Simulation summary

Formula  System  Functional  Remark  γ_surf (mean of both faces, relative to the crystal and free O2 at 0 K) [J m⁻²]  Energy above the monoclinic bulk (space group P21/c), with O₂ referenced to the free molecule at 0 K [meV per cation]  E_ads per O bound as peroxide (vs. bare film + O₂, negative if favorable) [eV]  Vacuum-level difference ΔE_vac between the two sides (absolute value) [eV]
unsupported (011) nanosheet comprising 8 cationic layers of m-Hf₀.₅Zr₀.₅O₂ (P21/c)  alternating Hf/Zr planes, 1 extra O in peroxide form per face per 38 Å² cell  PBEsol on r²SCAN+rVV10 geometries  not checked against measurements  1.6  457.0  -0.001  0.13